compound, symmetry, functional, result
NiIr3, R-3m, r2SCAN, DOS at the Fermi level 0.99 per eV per atom
CuPtPSe2, #36, HSE06, calculated E_g (direct) 0.85 eV; calculated band gap in the presence of spin-orbit coupling 0.14 eV; calculated direct band gap with SOC 0.88 eV